First-principles data

Task: estimate the r2SCAN result for Ge on Zr's site next to Nb on Zr's site in monoclinic ZrO2 (P21/c) (charge -1, atom: O with 1 Nb at 1.95 Å and 2 Zr at 2.16 to 2.25 Å, 1.9 Å from the defect).
Answer: ground-state Bader charge of O -1.24 e and shift in the QTAIM atomic charge of O from its value in the defect-free crystal 0.12 e

Q: What does r2SCAN on r2SCAN+rVV10 geometries give for a surface O atom (bonded to H and Hf, and to Si of the adsorbate; 0.2 Å above the adsorbate-free surface's top heavy atom) beside intact adsorbed SiF2 on hydroxylated monoclinic HfO2(-111), with 2.3 terminal OH and 2.3 bridging OH per nm² (coverage 0.76 per nm²)?
A: The ground-state Bader charge of O is -1.46 e and the O Bader charge (core-hole state, incl. hole charge) is -0.89 e.

Q: What does r2SCAN on r2SCAN+rVV10 geometries give for an O atom (in C5H7CuO2; bonded to C and Cu; one of 2 alike) of the adsorbed product of the step O-H* + Cu(acac)2 → O-Cu(acac)* + Hacac on OH-terminated α-cristobalite SiO₂(101) bearing 4.9 single Si–OH groups per square nanometer (at a coverage of 0.61/nm²) (remark: the product may have lower forms)?
A: The ground-state Bader charge of O is -1.14 e, the O Bader charge (core-hole state, incl. hole charge) is -0.70 e, the Bader electrons gained by the adsorbate upon core-hole creation (overestimates the charge transfer) is 0.25 and the max–min spread in initial-state O 1s chemical shifts among like atoms is 0.08 eV.

Task: estimate the r2SCAN on r2SCAN+rVV10 geometries result for a surface O atom (bonded to 2 La, and to Si of the adsorbate; 0.1 Å above the adsorbate-free surface's top heavy atom) beside reacted SiCl4 (split into Cl3Si (on O) and Cl (on La)) on (0001)-oriented hexagonal La₂O₃ with a hydroxylated surface carrying 10.0 OH sites per nm² (at a coverage of 0.83/nm²) (remark: one of several forms of this termination; the surface is metastable, as it has a lower form; other products may be lower).
Answer: ground-state Bader charge of O -1.53 e